{"formula": "amorphous phase of InGaZnO4 (3 K/ps quench)", "case": "In atom (neighbours O at 2.04, 2.09, 2.11, 2.18 and 2.27 Å; nearest metal Ga at 2.84 Å), pristine, quenched model 1", "xc": "HSE06 ΔSCF on r2SCAN geometries", "remark": "not checked against measurements; a learned potential made the glass", "core-level In 3d binding-energy shift (relative to its element's mean in the defect-free film) [eV]": 0.19}
{"formula": "In2O3 with an amorphous structure", "case": "In atom (neighbours O at 2.11, 2.15, 2.17, 2.21 and 2.25 Å; H at 1.93 Å; nearest metal In at 3.23 Å; 1.93 Å from the defect) at an O vacancy holding two H (charge +2; as one H on metal and a hydroxyl; the missing O was bonded to 4 In; nearest metals In at 1.9 Å, In at 2.2 Å, In at 2.3 Å, In at 2.5 Å and In at 3.7 Å)", "xc": "LAK ΔSCF on r2SCAN geometries", "remark": "not checked against measurements; a learned potential made the glass; without the cell's charged background, about 0.2 eV higher per unit of positive charge", "core-level In 3d binding-energy shift (relative to its element's mean in the defect-free film) [eV]": 0.05}